compound, space group, system, functional, formation energy from the elements [eV per atom]
Nb2WO3, No. 123, -, r2SCAN meta-GGA, -1.86
Ga6O, No. 166, no spin, HSE06 hybrid DFT, -0.34
Al8C5S2, No. 166, -, HSE06+D3, -0.45
CsCuPTe2Se, No. 14, -, r2SCAN meta-GGA, -0.47
CsNi2Ge2, No. 139, -, r2SCAN meta-GGA, -0.16
CuAlSi2P4, I-4, -, HSE06 hybrid DFT, -0.40
ZnIn2Se3, P3m1, -, r2SCAN meta-GGA, -0.67
NaTi3W2Fe2Co3As6, No. 156, -, r2SCAN meta-GGA, -0.49
TiV11Ga3Si, Cm, -, DFT (PBEsol), -0.29
Hf4Ni3CuSn4, No. 215, -, r2SCAN meta-GGA, -0.57
TlBiTi2O6, No. 160, -, r2SCAN meta-GGA, -2.38
Li4Ti3S8, No. 166, -, r2SCAN meta-GGA, -1.47
ZrTe5, No. 63, -, r2SCAN+D4, -0.58
Mg2AgBi2, C2/m, -, r2SCAN+rVV10, -0.03
Rb4Hf2(O2)F10, No. 12, -, r2SCAN+rVV10, -3.43
ordered Ge0.5Si0.5As0.5P0.5, No. 160, -, r2SCAN+rVV10, -0.05